DFT results

With transition-state theory on r²SCAN+rVV10 (no better than guessing on published processes), we obtain for the initial uptake of bis(cyclopentadienyl)ruthenium after the inhibitor acetic acid (100 Pa; a full layer wherever it stays) on pristine TiN(100) against an amorphous SiO₂ surface carrying 4.1 OH groups per nm² (10 Pa precursor partial pressure) (remark: this method missed its lab check on sticking probabilities; first steps on ideal surfaces, not a film's selectivity; one patch of a glass that a learned potential made; the limits are for a further step that takes 1 s or no time; the slab has a lower form; this approach missed its lab check on selectivity; uptake on SiO2 may be too high; uptake on TiN(100) may be too low) a lower limit of log10 of the uptake rate on TiN(100) over that on SiO₂ at 150 °C of -9.4, a lower limit of log10 of the uptake rate on TiN(100) over that on SiO₂ at 250 °C of -7.6, a log10 of the TiN(100)/SiO₂ uptake rate ratio, upper limit, at 150 °C of -4.3 and a log10 of the TiN(100)/SiO₂ uptake rate ratio, upper limit, at 250 °C of -3.3.